Calculated properties

a-InGaZnO₄ cooled at a rate of 3 × 10¹² K/s, H atom (neighbours Ga at 1.68 Å (which has 2 O), In at 1.94 Å (5 O); nearest O at 2.69 and 2.74 Å) at an O vacancy holding one H (charge 0; as H on metal; the missing O was bonded to 2 In and 1 Ga; nearest metals Ga at 1.7 Å, In at 2.0 Å, In at 2.4 Å, Ga at 3.3 Å and Zn at 3.4 Å) | DFT (r2SCAN) (remark: not checked against measurements; a learned potential made the glass; it may ionize in a larger cell; this form is never the stable one in HSE06) | ¹H a_iso: 48.5 MHz | principal value of A(¹H) with the smallest magnitude: 42.4 MHz | second-strongest principal hyperfine coupling to the hydrogen-1 nucleus: 43.2 MHz | strongest principal hyperfine coupling to the hydrogen-1 nucleus: 59.9 MHz
non-crystalline In-Ga oxide of metal composition In:Ga = 1:1, H atom (neighbours Ga at 1.64 Å (which has 4 O), In at 2.14 Å (5 O); nearest O at 2.49 and 2.56 Å) at an O vacancy with one H 3.2 Å away (charge 0; as H on metal; the missing O was bonded to 1 In and 2 Ga; the metals nearest to the vacant site are In at 1.6 Å, Ga at 2.0 Å, Ga at 2.7 Å, Ga at 3.5 Å and In at 3.7 Å) | HSE06 on r2SCAN geometries (remark: not checked against measurements; a learned potential made the glass; this form is never the stable one in HSE06) | ¹H a_iso: 12.8 MHz | principal value of A(¹H) with the smallest magnitude: 10.8 MHz | second-strongest principal hyperfine coupling to the hydrogen-1 nucleus: 11.4 MHz | strongest principal hyperfine coupling to the hydrogen-1 nucleus: 16.3 MHz